Relaxed structures from a DFT study of these cases:
- C on N's site with added H near the interface of Al2O3 on GaN(0001)
- C on N's site near the interface of Al2O3 on GaN(0001)

They can include metastable forms and reference structures, such as a clean host or a free molecule. Learned potentials proposed many of the starting structures, and made any amorphous part.

A periodic cell (Al52CGa75H5N74O79, charge +2), relaxed in r2SCAN:
286
Lattice="11.4785 0 0 -0.4415 11.47 0 -0.3313 -0.3754 23.6772" pbc="T T T"
N 7.857 5.499 0.045
N 0.796 10.1 0.024
N 8.727 2.458 0.099
N 2.524 3.998 0.061
N 10.941 4.784 0.1
N 6.536 0.179 0.219
N 0.33 1.691 0.172
N 4.747 6.264 0.162
N 6.965 8.552 0.151
N 3.911 9.377 0.167
N 1.682 7.061 0.268
N 10.042 7.833 0.292
N 9.149 10.889 0.278
Ga 5.157 1.488 0.656
Ga 2.156 2.184 0.669
Ga 10.46 3.005 0.737
Ga 7.347 3.739 0.659
Ga 4.304 4.468 0.731
Ga 1.215 5.229 0.737
Ga 2.548 10.63 0.719
Ga 8.295 0.734 0.832
Ga 9.573 6.003 0.785
Ga 6.552 6.751 0.761
Ga 3.494 7.589 0.771
Ga 0.336 8.376 0.791
Ga 5.676 9.836 0.797
Ga 10.958 11.344 0.769
Ga 8.683 9.086 0.875
N 5.186 1.444 2.662
N 2.11 2.137 2.652
N 10.462 2.932 2.699
N 7.392 3.732 2.674
N 4.293 4.49 2.709
N 1.156 4.995 2.682
N 6.521 6.788 2.732
N 3.497 7.617 2.71
N 0.33 8.413 2.727
N 5.686 9.874 2.745
N 2.548 10.61 2.705
N 10.929 11.398 2.722
N 8.283 0.684 2.766
N 9.615 6.016 2.751
N 8.732 9.085 2.808
Ga 3.446 0.916 3.334
Ga 0.338 1.703 3.347
Ga 5.642 3.219 3.322
H 1.382 5.756 3.315
Ga 6.516 0.2 3.361
Ga 8.702 2.467 3.362
Ga 2.591 3.856 3.358
Ga 10.844 4.675 3.393
Ga 7.831 5.501 3.351
Ga 4.755 6.269 3.355
Ga 10.066 7.801 3.389
Ga 6.966 8.565 3.396
Ga 3.939 9.414 3.365
Ga 0.774 10.2 3.394
Ga 9.169 10.883 3.389
Ga 1.799 7.541 3.503
N 6.522 0.193 5.314
N 3.425 0.936 5.299
N 0.34 1.693 5.312
N 8.728 2.465 5.323
N 5.636 3.232 5.289
N 2.537 3.957 5.31
N 10.912 4.719 5.337
N 7.844 5.518 5.309
N 4.757 6.294 5.31
C 1.669 7.041 5.332
N 10.064 7.81 5.343
N 6.97 8.591 5.345
N 3.896 9.38 5.322
N 0.78 10.125 5.345
N 9.184 10.882 5.344
Ga 5.183 1.455 5.95
Ga 4.301 4.504 5.929
Ga 11.377 -0.069 6.007
Ga 8.283 0.686 5.969
Ga 2.094 2.187 5.986
Ga 10.489 2.948 5.994
Ga 7.399 3.74 5.953
Ga 1.203 5.253 5.977
Ga 9.607 6.022 5.974
Ga 6.532 6.803 5.956
Ga 3.449 7.599 5.994
Ga 0.325 8.351 6.036
Ga 8.739 9.103 5.983
Ga 5.65 9.89 5.972
Ga 2.55 10.636 5.984
N 8.298 0.663 7.917
N 5.177 1.448 7.893
N 2.095 2.192 7.939
N 10.517 2.942 7.947
N 7.416 3.735 7.899
N 4.31 4.511 7.868
N 9.609 6.017 7.919
N 6.546 6.811 7.894
N 3.444 7.582 7.93
N 8.77 9.087 7.926
N 5.64 9.883 7.911
N 2.537 10.626 7.928
N -0.071 -0.098 7.955
N 1.212 5.246 7.959
N 0.341 8.322 7.969
Ga 5.636 3.231 8.51
Ga 4.779 6.289 8.507
Ga 6.981 8.61 8.531
Ga 6.517 0.204 8.568
Ga 3.429 0.93 8.598
Ga 8.738 2.446 8.556
Ga 2.572 3.972 8.554
Ga 10.908 4.739 8.595
Ga 7.846 5.519 8.57
Ga 1.684 7.042 8.584
Ga 10.061 7.777 8.612
Ga 3.873 9.367 8.566
Ga 0.799 10.089 8.643
Ga 9.198 10.875 8.596
Ga 0.352 1.666 8.652
N 5.635 3.254 10.427
N 4.788 6.316 10.418
N 6.494 0.25 10.505
N 3.402 0.924 10.542
N 8.743 2.445 10.486
N 2.604 3.973 10.507
N 7.818 5.531 10.523
N 6.993 8.665 10.453
N 3.858 9.378 10.493
N 9.227 10.881 10.533
N 0.35 1.633 10.634
N 10.876 4.74 10.559
N 1.702 7.027 10.558
N 10.072 7.747 10.552
N 0.808 10.018 10.592
Ga 1.225 5.215 11.017
Ga 7.393 3.718 11.062
Ga 4.378 4.553 11.085
Ga 6.515 6.867 11.092
Ga 3.492 7.588 11.101
Ga 8.774 9.111 11.117
Ga 5.638 9.927 11.081
Ga 8.281 0.669 11.192
Ga 5.149 1.523 11.179
Ga 2.127 2.213 11.224
Ga 10.475 2.927 11.164
Ga 2.542 10.615 11.233
Ga 9.537 6.016 11.3
Ga 0.342 8.235 11.276
Ga -0.508 11.275 11.326
H 8.327 0.574 12.723
O 1.104 5.036 12.84
O 6.596 7.393 12.842
O 4.791 1.944 12.94
O 7.32 3.361 12.873
O 4.788 4.784 12.912
O 3.893 7.509 12.891
O 9.084 8.963 12.932
O 5.341 10.005 12.885
O 1.834 2.459 13.049
O 10.394 3.008 13.085
O 9.039 6.129 13.14
O -0.242 10.715 13.105
O 2.56 10.835 13.099
O 0.232 7.854 13.164
Al 8.151 7.675 13.686
Al 5.606 3.31 13.753
Al 0.507 3.602 13.805
Al 5.305 8.39 13.822
Al 8.725 2.908 13.901
Al 4.041 6.067 13.924
Al 0.848 6.384 13.952
Al 4.168 10.903 13.951
Al 10.577 9.205 14.095
Al 1.139 11.142 14.33
Al 2.84 2.404 14.535
O 8.656 1.328 14.743
O -0.281 5.231 14.829
O 2.442 6.196 14.759
Al 9.349 5.736 14.926
O 6.97 8.629 14.86
O 5.539 0.483 15.01
O 4.121 3.605 14.988
O 4.257 9.428 14.976
O 5.091 6.863 15.066
O 9.65 7.628 15.104
O 3.05 0.742 15.213
O 0.424 0.783 15.198
O 6.661 2.984 15.223
O 8.981 4.022 15.194
O 0.71 9.614 15.233
O 9.445 10.253 15.226
Al 10.148 0.512 15.382
O 1.362 3.15 15.361
Al 7.029 1.179 15.594
O 7.539 5.954 15.653
Al 7.961 9.651 15.952
Al 6.507 7.325 16.137
Al 7.459 4.232 16.289
Al 4.505 0.85 16.501
Al 2.437 6.509 16.503
Al 0.625 1.999 16.647
Al -0.138 5.095 16.637
O 7.256 11.106 16.565
Al 4.335 3.972 16.72
Al 4.081 9.172 16.667
O 10.32 1.488 16.836
O 0.746 6.559 16.854
O 2.607 8.226 16.852
Al 0.974 9.067 16.888
O 9.743 5.831 16.969
Al 9.617 7.615 17.028
O 7.97 8.28 17.09
O 6.146 1.456 17.208
O 3.805 2.376 17.267
O 5.913 4.54 17.355
O 3.213 5.216 17.417
O 5.333 8.064 17.355
O 10.759 8.909 17.437
O 0.033 3.596 17.521
O 3.981 10.765 17.463
O 8.493 3.834 17.779
Al 9.526 2.462 18.039
Al 7.133 0.375 18.083
O 1.513 1.416 18.132
O 1.552 9.852 18.469
Al 9.055 5.368 18.704
O 8.481 1.188 18.77
Al 3.277 2.319 18.95
O 9.693 7.222 19.012
Al 5.069 7.681 19.066
Al 10.269 9.319 19.112
Al 1.531 -0.02 19.198
Al 5.883 4.642 19.179
O 5.903 10.796 19.253
O -0.632 11.034 19.3
Al 0.306 3.47 19.384
O 2.134 3.681 19.379
Al 2.918 5.328 19.371
O 4.64 6.015 19.427
O 1.656 6.646 19.447
O 3.745 8.816 19.442
O 8.682 10.128 19.374
Al 4.091 10.66 19.358
O 10.55 2.207 19.497
O 10.687 4.956 19.493
O 3.391 0.608 19.6
Al 1.938 8.45 19.645
Al 9.859 0.507 19.681
O 4.801 3.275 19.657
O 7.519 5.216 19.703
Al -0.204 6.675 19.827
O 6.498 8.093 19.941
Al 7.108 9.689 19.864
O 0.106 8.516 20.084
O 1.578 -0.277 21.132
O 6.712 2.066 21.343
O 0.524 3.606 21.316
O 3.029 5.151 21.306
O 3.982 10.631 21.322
O 9.322 0.635 21.416
Al 5.229 2.937 21.524
O 5.798 4.763 21.54
O 2.034 8.646 21.472
O 3.41 2.287 21.554
O 8.939 3.855 21.575
Al 7.589 5.131 21.631
O 10.792 6.33 21.573
O 7.23 9.759 21.639
Al 3.166 0.461 21.654
O 8.018 6.915 21.731
O 4.831 7.641 21.749
Al 0.471 9.595 21.744
Al 2.231 3.639 21.831
O 10.022 9.265 21.751
Al 8.331 2.129 21.881
Al 10.591 4.52 21.872
Al 6.63 8.067 21.877
Al 4.475 5.895 21.966
Al 3.666 9.008 21.979
Al 9.623 7.529 22.135
Al 8.756 10.478 22.129
H -0.023 1.299 22.827
H 6.238 -0.218 22.873
H 1.341 6.702 22.922
N 3.094 0.511 23.642
N 5.256 2.867 23.654

A periodic cell (Al52CGa75H5N74O79, charge +2), relaxed in r2SCAN:
286
Lattice="11.4785 0 0 -0.4415 11.47 0 -0.3313 -0.3754 23.6772" pbc="T T T"
N 7.831 5.5 0.025
N 0.783 10.09 0.027
N 8.713 2.457 0.088
N 2.513 4.003 0.066
N 10.925 4.788 0.096
N 6.948 8.557 0.148
N 6.523 0.173 0.224
N 0.33 1.683 0.168
N 4.73 6.263 0.16
N 1.666 7.061 0.231
N 3.891 9.367 0.178
N 10.024 7.843 0.273
N 9.142 10.895 0.279
Ga 7.335 3.741 0.65
Ga 5.143 1.485 0.657
Ga 2.148 2.197 0.684
Ga 10.456 2.996 0.707
Ga 4.292 4.471 0.738
Ga 2.531 10.628 0.727
Ga 8.282 0.735 0.83
Ga 1.202 5.239 0.757
Ga 9.544 6.019 0.751
Ga 6.53 6.757 0.755
Ga 3.461 7.578 0.792
Ga 0.323 8.361 0.801
Ga 5.652 9.83 0.81
Ga 10.956 11.337 0.779
Ga 8.668 9.091 0.868
N 5.176 1.439 2.659
N 2.107 2.202 2.67
N 10.481 2.937 2.669
N 7.386 3.729 2.664
N 4.29 4.491 2.714
N 1.191 5.238 2.709
N 9.569 6.033 2.706
N 6.505 6.794 2.723
N 3.421 7.561 2.732
N 0.336 8.331 2.736
N 2.531 10.619 2.705
N 10.95 11.372 2.732
N 8.276 0.689 2.766
N 8.711 9.096 2.8
N 5.638 9.856 2.755
Ga 10.875 4.725 3.233
Ga 3.427 0.931 3.333
Ga 0.352 1.695 3.336
Ga 8.715 2.479 3.346
Ga 5.632 3.211 3.311
Ga 2.529 3.979 3.347
Ga 7.811 5.502 3.335
Ga 4.739 6.277 3.347
Ga 6.5 0.184 3.355
Ga 1.643 7.027 3.38
Ga 10.049 7.804 3.363
Ga 6.946 8.57 3.391
Ga 3.861 9.349 3.359
Ga 0.788 10.101 3.389
Ga 9.175 10.888 3.38
N 10.733 4.742 5.212
N 6.535 0.19 5.309
N 3.433 0.926 5.299
N 0.363 1.703 5.307
N 8.763 2.478 5.311
N 5.672 3.204 5.28
N 2.598 3.938 5.329
H 0.056 5.379 5.26
N 7.793 5.523 5.295
N 4.755 6.29 5.31
C 1.661 7.01 5.338
N 10.048 7.814 5.328
N 6.97 8.595 5.34
N 3.893 9.377 5.317
N 0.78 10.108 5.343
N 9.194 10.891 5.335
Ga 5.193 1.439 5.948
Ga 7.42 3.733 5.945
Ga 4.389 4.481 5.927
Ga 11.393 -0.073 5.992
Ga 8.296 0.695 5.956
Ga 2.12 2.175 5.993
Ga 10.524 2.945 5.981
Ga 9.505 6.07 5.972
Ga 6.508 6.817 5.955
Ga 3.435 7.613 5.969
Ga 0.331 8.332 6.008
Ga 8.739 9.117 5.973
Ga 5.647 9.89 5.961
Ga 2.547 10.625 5.975
Ga 1.654 5.32 6.215
N -0.055 -0.094 7.945
N 8.318 0.671 7.907
N 5.193 1.445 7.892
N 2.119 2.188 7.948
N 10.547 2.956 7.928
N 7.438 3.737 7.891
N 4.334 4.506 7.873
N 9.621 6.018 7.907
N 6.558 6.813 7.895
N 3.456 7.58 7.928
N 8.782 9.09 7.918
N 5.654 9.885 7.904
N 2.549 10.62 7.923
N 0.356 8.312 7.96
N 1.272 5.235 8.062
Ga 8.761 2.451 8.544
Ga 5.664 3.225 8.511
Ga 4.791 6.296 8.512
Ga 6.994 8.613 8.527
Ga 6.537 0.203 8.561
Ga 3.449 0.915 8.6
Ga 2.63 3.929 8.624
Ga 10.918 4.744 8.593
Ga 7.855 5.521 8.572
Ga 1.707 7.082 8.633
Ga 10.073 7.781 8.605
Ga 3.891 9.366 8.561
Ga 0.81 10.088 8.632
Ga 9.214 10.878 8.585
Ga 0.373 1.666 8.651
N 5.657 3.252 10.426
N 4.804 6.315 10.424
N 7.009 8.664 10.449
N 6.516 0.248 10.5
N 3.421 0.919 10.545
N 8.767 2.449 10.474
N 7.835 5.53 10.522
N 10.088 7.748 10.547
N 3.876 9.377 10.491
N 9.243 10.881 10.523
N 0.369 1.636 10.634
N 2.635 3.962 10.554
N 10.896 4.743 10.554
N 1.719 7.032 10.588
N 0.822 10.016 10.587
Ga 1.246 5.212 11.026
Ga 7.415 3.716 11.06
Ga 4.412 4.553 11.102
Ga 6.533 6.867 11.091
Ga 3.516 7.59 11.111
Ga 8.788 9.111 11.11
Ga 5.656 9.926 11.078
Ga 8.303 0.671 11.182
Ga 5.172 1.519 11.174
Ga 2.149 2.199 11.249
Ga 10.494 2.928 11.162
Ga 2.558 10.609 11.231
Ga 9.552 6.017 11.3
Ga 0.352 8.241 11.287
Ga -0.495 11.275 11.319
H 8.361 0.588 12.713
O 1.105 5.033 12.846
O 6.609 7.394 12.841
O 4.811 1.943 12.929
O 7.332 3.358 12.87
O 4.809 4.788 12.926
O 3.906 7.51 12.899
O 9.095 8.965 12.926
O 5.355 10.003 12.883
O 1.834 2.452 13.068
O 10.399 3.008 13.082
O 9.049 6.129 13.137
O -0.232 10.717 13.099
O 2.569 10.837 13.099
O 0.237 7.856 13.172
Al 8.162 7.678 13.686
Al 5.612 3.305 13.754
Al 0.503 3.603 13.812
Al 5.318 8.388 13.824
Al 8.731 2.905 13.899
Al 4.049 6.068 13.932
Al 4.179 10.896 13.945
Al 0.85 6.383 13.957
Al 10.583 9.21 14.095
Al 1.144 11.151 14.33
Al 2.827 2.41 14.561
O 8.653 1.326 14.742
O -0.282 5.228 14.829
O 2.445 6.197 14.76
Al 9.348 5.734 14.926
O 6.976 8.63 14.859
O 5.533 0.485 15.009
O 4.118 3.602 14.989
O 4.265 9.426 14.975
O 5.099 6.864 15.071
O 9.651 7.627 15.101
O 3.038 0.744 15.222
O 0.417 0.789 15.192
O 6.661 2.983 15.223
O 8.983 4.017 15.193
O 0.71 9.625 15.233
O 9.444 10.252 15.223
Al 10.143 0.509 15.381
O 1.352 3.158 15.377
Al 7.025 1.178 15.595
O 7.541 5.951 15.651
Al 7.961 9.652 15.955
Al 6.512 7.326 16.14
Al 7.458 4.231 16.289
Al 4.499 0.847 16.501
Al 2.433 6.508 16.506
Al -0.143 5.084 16.636
O 7.252 11.107 16.565
Al 0.613 1.992 16.651
Al 4.335 3.971 16.721
Al 4.078 9.171 16.666
O 10.314 1.47 16.843
O 2.6 8.228 16.848
O 0.744 6.543 16.858
Al 0.974 9.083 16.89
O 9.74 5.829 16.965
Al 9.619 7.614 17.026
O 7.97 8.278 17.089
O 6.139 1.455 17.206
O 3.797 2.375 17.263
O 5.911 4.54 17.354
O 3.212 5.215 17.415
O 5.331 8.066 17.355
O 10.76 8.909 17.434
O 0.003 3.582 17.523
O 3.974 10.764 17.462
O 8.489 3.834 17.778
Al 9.531 2.466 18.037
Al 7.128 0.379 18.084
O 1.509 1.414 18.132
O 1.547 9.858 18.471
Al 9.047 5.369 18.7
O 8.474 1.197 18.769
Al 3.259 2.318 18.943
O 9.686 7.223 19.006
Al 5.061 7.685 19.065
Al 10.261 9.32 19.11
Al 1.523 -0.019 19.204
Al 5.871 4.645 19.18
O 5.894 10.803 19.256
O -0.64 11.034 19.299
Al 0.295 3.472 19.389
O 2.119 3.683 19.367
Al 2.91 5.326 19.369
O 4.63 6.019 19.424
O 1.651 6.648 19.445
O 3.737 8.82 19.437
O 8.672 10.131 19.362
Al 4.082 10.661 19.36
O 10.546 2.205 19.502
O 10.68 4.958 19.488
O 3.382 0.609 19.603
Al 1.931 8.451 19.646
Al 9.85 0.508 19.677
O 4.782 3.279 19.651
O 7.509 5.22 19.697
Al -0.209 6.677 19.821
O 6.487 8.1 19.941
Al 7.1 9.694 19.864
O 0.099 8.516 20.08
O 1.566 -0.275 21.136
O 6.696 2.073 21.337
O 0.515 3.612 21.316
O 3.018 5.148 21.301
O 3.969 10.631 21.329
O 9.308 0.638 21.411
Al 5.21 2.941 21.516
O 5.781 4.766 21.527
O 2.024 8.649 21.47
O 3.395 2.29 21.556
O 8.928 3.859 21.568
Al 7.574 5.135 21.621
O 10.776 6.335 21.564
O 7.225 9.763 21.639
Al 3.154 0.462 21.66
O 8.003 6.921 21.723
O 4.817 7.644 21.748
O 10.012 9.275 21.739
Al 0.461 9.595 21.747
Al 2.218 3.644 21.84
Al 8.317 2.133 21.869
Al 10.58 4.527 21.869
Al 6.616 8.073 21.875
Al 4.459 5.899 21.964
Al 3.651 9.007 21.991
Al 9.61 7.539 22.119
Al 8.748 10.485 22.13
H -0.003 1.275 22.823
H 6.223 -0.23 22.879
H 1.332 6.717 22.887
N 3.079 0.512 23.65
N 5.242 2.866 23.653

A periodic cell (Al52CGa75H5N74O79, charge +2), relaxed in r2SCAN:
286
Lattice="11.4785 0 0 -0.4415 11.47 0 -0.3313 -0.3754 23.6772" pbc="T T T"
N 7.86 5.5 0.036
N 0.79 10.096 0.031
N 8.738 2.467 0.104
N 2.519 4.015 0.075
N 10.955 4.796 0.117
N 6.961 8.559 0.142
N 6.537 0.183 0.22
N 0.332 1.697 0.182
N 4.75 6.267 0.159
N 1.684 7.072 0.245
N 3.904 9.375 0.174
N 10.038 7.838 0.289
N 9.15 10.898 0.274
Ga 5.152 1.49 0.655
Ga 2.154 2.203 0.685
Ga 7.348 3.743 0.655
Ga 4.306 4.472 0.731
Ga 6.556 6.756 0.749
Ga 2.54 10.634 0.722
Ga 8.297 0.743 0.831
Ga 10.473 3.02 0.751
Ga 1.223 5.257 0.796
Ga 9.574 6.008 0.785
Ga 3.485 7.583 0.789
Ga 0.338 8.367 0.81
Ga 5.668 9.838 0.8
Ga 10.961 11.346 0.776
Ga 8.679 9.095 0.864
N 5.18 1.442 2.656
N 2.108 2.21 2.667
N 10.504 2.983 2.712
N 7.393 3.729 2.667
N 4.303 4.487 2.703
N 9.615 6.014 2.744
N 6.54 6.789 2.716
N 3.457 7.573 2.732
N 5.654 9.865 2.744
N 2.536 10.625 2.701
N 10.948 11.385 2.729
N 8.288 0.7 2.766
N 1.235 5.297 2.754
N 0.344 8.345 2.754
N 8.717 9.1 2.794
Ga 6.51 0.192 3.35
Ga 3.428 0.939 3.329
Ga 0.352 1.706 3.346
Ga 5.639 3.211 3.317
Ga 7.845 5.492 3.343
Ga 4.776 6.264 3.316
Ga 3.879 9.367 3.342
Ga 8.73 2.489 3.356
Ga 2.545 3.983 3.353
Ga 10.951 4.756 3.383
Ga 1.695 7.091 3.394
Ga 10.046 7.803 3.355
Ga 6.953 8.57 3.383
Ga 0.789 10.124 3.38
Ga 9.176 10.891 3.381
N 6.519 0.188 5.303
N 3.415 0.919 5.294
N 0.338 1.694 5.31
N 8.733 2.463 5.316
N 5.637 3.211 5.283
N 2.536 3.959 5.317
N 10.926 4.723 5.34
N 7.856 5.496 5.299
N 4.816 6.245 5.277
N 9.982 7.799 5.313
N 6.944 8.584 5.332
N 3.887 9.369 5.303
N 0.758 10.119 5.333
N 9.175 10.88 5.336
C 1.653 7.027 5.385
Ga 5.174 1.44 5.941
Ga 7.396 3.725 5.947
Ga 4.306 4.479 5.922
Ga 6.566 6.782 5.946
Ga 3.612 7.568 5.918
Ga 11.368 -0.061 5.994
Ga 8.278 0.687 5.958
Ga 2.095 2.184 5.974
Ga 10.491 2.953 5.983
Ga 1.202 5.222 6.017
Ga 9.605 6.002 5.969
Ga 0.171 8.399 5.977
Ga 8.697 9.108 5.972
Ga 5.64 9.892 5.955
Ga 2.533 10.616 5.971
H 1.822 7.609 6.3
N -0.08 -0.103 7.944
N 8.289 0.658 7.908
N 5.169 1.437 7.885
N 2.091 2.184 7.933
N 10.512 2.937 7.941
N 7.411 3.726 7.894
N 4.309 4.498 7.862
N 9.604 6.008 7.914
N 6.543 6.802 7.885
N 3.443 7.562 7.88
N 0.323 8.31 7.932
N 8.757 9.082 7.916
N 5.63 9.874 7.897
N 2.526 10.612 7.915
N 1.207 5.231 7.987
Ga 8.734 2.438 8.55
Ga 5.633 3.218 8.504
Ga 4.776 6.276 8.497
Ga 6.971 8.603 8.523
Ga 3.864 9.35 8.544
Ga 6.509 0.194 8.558
Ga 3.421 0.915 8.587
Ga 0.347 1.659 8.644
Ga 2.574 3.956 8.558
Ga 10.897 4.729 8.601
Ga 7.842 5.51 8.567
Ga 1.674 7.034 8.587
Ga 10.05 7.77 8.605
Ga 0.784 10.075 8.624
Ga 9.19 10.87 8.586
N 5.63 3.245 10.422
N 4.78 6.309 10.408
N 6.983 8.659 10.444
N 6.486 0.242 10.495
N 3.396 0.914 10.533
N 8.738 2.437 10.48
N 2.602 3.963 10.508
N 7.811 5.524 10.519
N 10.063 7.741 10.544
N 3.849 9.366 10.473
N 9.218 10.875 10.523
N 0.344 1.626 10.628
N 10.867 4.734 10.563
N 1.695 7.023 10.551
N 0.798 10.008 10.576
Ga 1.219 5.206 11.013
Ga 7.388 3.711 11.056
Ga 4.374 4.546 11.082
Ga 6.507 6.862 11.086
Ga 3.486 7.582 11.096
Ga 8.764 9.105 11.108
Ga 5.626 9.919 11.072
Ga 8.272 0.661 11.187
Ga 5.142 1.515 11.172
Ga 2.121 2.203 11.22
Ga 10.469 2.918 11.163
Ga 2.533 10.604 11.219
Ga 9.528 6.011 11.299
Ga 0.332 8.231 11.27
Ga -0.516 11.266 11.315
H 8.312 0.567 12.717
O 1.105 5.033 12.836
O 6.585 7.394 12.835
O 4.785 1.94 12.934
O 7.317 3.356 12.867
O 4.786 4.782 12.907
O 3.884 7.505 12.885
O 9.075 8.958 12.923
O 5.322 10.005 12.875
O 1.83 2.454 13.044
O 10.391 3.004 13.083
O 9.03 6.127 13.137
O -0.25 10.707 13.093
O 2.549 10.829 13.085
O 0.226 7.848 13.156
Al 5.603 3.306 13.748
Al 8.14 7.673 13.681
Al 0.505 3.599 13.802
Al 5.293 8.393 13.817
Al 8.721 2.907 13.898
Al 4.036 6.065 13.92
Al 0.845 6.381 13.947
Al 4.153 10.91 13.948
Al 10.567 9.199 14.089
Al 1.131 11.135 14.317
Al 2.839 2.399 14.529
O 8.655 1.327 14.738
O -0.283 5.228 14.825
O 2.437 6.196 14.756
Al 9.345 5.738 14.923
O 6.962 8.632 14.853
O 5.542 0.482 15.005
O 4.119 3.602 14.981
O 4.247 9.431 14.972
O 5.085 6.866 15.06
O 9.648 7.63 15.096
O 3.057 0.733 15.198
O 0.423 0.779 15.188
O 6.66 2.983 15.217
O 8.978 4.022 15.188
O 0.705 9.611 15.224
O 9.438 10.251 15.216
Al 10.146 0.508 15.375
O 1.363 3.145 15.357
Al 7.03 1.178 15.591
O 7.532 5.954 15.643
Al 7.955 9.652 15.946
Al 6.501 7.327 16.131
Al 7.457 4.232 16.285
Al 4.508 0.849 16.497
Al 2.431 6.509 16.502
Al 0.622 1.993 16.641
Al -0.146 5.091 16.635
O 7.256 11.108 16.563
Al 4.334 3.973 16.714
Al 4.074 9.174 16.664
O 10.32 1.475 16.833
O 2.599 8.228 16.847
O 0.742 6.55 16.858
Al 0.971 9.077 16.884
O 9.735 5.834 16.957
Al 9.615 7.619 17.024
O 7.965 8.279 17.082
O 6.146 1.457 17.203
O 3.804 2.375 17.259
O 5.327 8.066 17.35
O 5.912 4.539 17.351
O 3.215 5.218 17.41
O 10.757 8.914 17.431
O 0.017 3.585 17.511
O 3.978 10.768 17.461
O 8.494 3.835 17.772
Al 9.537 2.468 18.03
Al 7.136 0.381 18.081
O 1.516 1.412 18.122
O 1.549 9.857 18.466
Al 9.054 5.371 18.696
O 8.484 1.197 18.765
Al 3.27 2.32 18.942
O 9.689 7.226 19.002
Al 5.066 7.686 19.062
Al 10.267 9.323 19.108
Al 1.529 -0.018 19.198
Al 5.881 4.643 19.177
O 5.901 10.806 19.253
O -0.634 11.038 19.298
Al 0.303 3.48 19.382
O 2.129 3.685 19.362
Al 2.917 5.33 19.368
O 4.639 6.018 19.422
O 1.659 6.651 19.445
O 3.743 8.823 19.436
O 8.679 10.134 19.368
Al 4.089 10.665 19.358
O 10.554 2.211 19.495
O 10.694 4.966 19.467
O 3.387 0.613 19.602
Al 1.936 8.454 19.643
Al 9.859 0.515 19.678
O 4.797 3.276 19.654
O 7.521 5.215 19.699
Al -0.205 6.679 19.818
O 6.494 8.101 19.935
Al 7.106 9.696 19.861
O 0.103 8.517 20.078
O 1.573 -0.275 21.135
O 6.721 2.085 21.346
O 0.527 3.62 21.314
O 3.03 5.151 21.302
O 3.976 10.636 21.327
O 9.323 0.642 21.413
Al 5.228 2.944 21.521
O 5.798 4.77 21.533
O 2.03 8.652 21.469
O 3.404 2.295 21.56
O 8.953 3.865 21.578
Al 7.593 5.135 21.624
O 10.786 6.331 21.564
O 7.231 9.765 21.635
Al 3.159 0.468 21.657
O 8.015 6.922 21.726
O 4.827 7.647 21.745
O 10.021 9.269 21.748
Al 0.468 9.596 21.747
Al 2.228 3.65 21.848
Al 8.342 2.141 21.883
Al 10.602 4.529 21.895
Al 6.626 8.073 21.87
Al 4.473 5.901 21.963
Al 3.66 9.011 21.986
Al 9.622 7.533 22.132
Al 8.757 10.485 22.125
H -0.019 1.303 22.837
H 6.239 -0.217 22.875
H 1.346 6.717 22.901
N 3.086 0.519 23.648
N 5.257 2.869 23.649
